WC gives FrScTe2 (P63/mmc) a CBM effective mass of 0.57 m_0.
DFT-PBEsol gives BaMoO4 (P21/m) (remark: doubtful) a CBM effective mass of 3.41 m_0.
mTASK gives GeSbO2I (I4mm) (remark: doubtful) a CBM effective mass of 0.33 m_0.
DFT-HSE06 gives YSc2Al2N5 (I4/mmm) a CBM effective mass of 0.31 m_0.
PBEsol+D3 predicts that Cd2Si3GeO10 (P-1) has a CBM effective mass of 0.34 m_0.
DFT-r2SCAN gives CaPbHf2O6 (Imm2) (remark: doubtful) a CBM effective mass of 0.53 m_0.
mBEEF predicts that KLiPdF6 (P312) (remark: doubtful) has a CBM effective mass of 8.92 m_0.
AM05 gives Na2LiPO4 (I-42m) a CBM effective mass of 0.54 m_0.
SG4 gives BeZnS2 (I-42d) a CBM effective mass of 0.38 m_0.
DFT-PBEsol gives RbTlCuAuI4 (C2) (remark: doubtful) a CBM effective mass of 1.27 m_0.
LDA+U gives TaBiV2O10 (Amm2) a CBM effective mass of 1.59 m_0.
DFT-r2SCAN predicts that Rb2Zn2OSe2 (C2/m) has a CBM effective mass of 0.24 m_0.
HISS predicts that AlB5Sb5As (Pm) (remark: doubtful) has a CBM effective mass of 0.32 m_0.
DFT-r2SCAN predicts that KCdSbBrCl5 (P1) (remark: doubtful) has a CBM effective mass of 1.15 m_0.
DFT-PBEsol gives MgSc2SnO6 (R3) a CBM effective mass of 0.54 m_0.
DFT-HSE06 gives MgIn2ZnF6 (Fm-3m) a CBM effective mass of 0.43 m_0.
optB88-vdW predicts that K6S2Se (I4/mmm) has a CBM effective mass of 0.32 m_0.
DFT-PBEsol gives SrCaSn2S4 (P2/m) a CBM effective mass of 0.26 m_0.
HSEsol predicts that Sc2InAl2N5 (I4mm) has a CBM effective mass of 0.33 m_0.
DFT-r2SCAN gives Y4N2S2Se (C2/m) a CBM effective mass of 1.14 m_0.
DFT-PBEsol gives In7AlP8 (R3m) a CBM effective mass of 0.07 m_0.
r2SCAN+D3(BJ)-ATM gives NaPtPO4 (I4/mcm) (remark: doubtful) a CBM effective mass of 1.90 m_0.
DFT-PBEsol predicts that Al4AsP3 (Amm2) has a CBM effective mass of 0.30 m_0.
SCAN predicts that YScInN3 (Imm2) has a CBM effective mass of 0.42 m_0.
DFT-r2SCAN gives Ca3Ga2O6 (I4/mmm) a CBM effective mass of 0.41 m_0.
r2SCAN+D3(BJ) gives CaOBr (C2/m) (remark: doubtful) a CBM effective mass of 1.29 m_0.
DFT-r2SCAN gives MnZnCl2 (C2/m) (remark: doubtful) a CBM effective mass of 2.13 m_0.
DFT (LDA) gives K2AlH5 (P4/mmm) a CBM effective mass of 0.46 m_0.
rVV10 predicts that MoTlOCl4 (C2) has a CBM effective mass of 1.28 m_0.
DFT (LDA) predicts that Pb3Cl3I2Br (R3) has a CBM effective mass of 0.37 m_0.
HLE17 gives CuSiAsO (R3m) a CBM effective mass of 0.32 m_0.
DFT-PBEsol predicts that Mg4ZnS5 (I-4m2) has a CBM effective mass of 0.24 m_0.